Calculated properties

compound, symmetry, case, theory, IP [eV], experiment
monoclinic Ba2Cu2HfSe5(10-1) surface, #12, "top layer Cu, then Se, from the bulk band edges", r2SCAN+rVV10, 4.6, -
BaAu2SiSe4, I222, "(010) surface, ending in 2 Se over BaAu2Si, from the bulk band edges", HSE, 5.3, -
orthorhombic GaIrS(011) surface, #31, "top layer a half layer of Ga, then S, from the bulk band edges", r²SCAN, 4.9, -
beta-quartz silica(10-11) surface, -, "top layer O, then Si, from the bulk band edges", HSE, 9.0, SiO2 (amorphous): ionisation energy 9.4 eV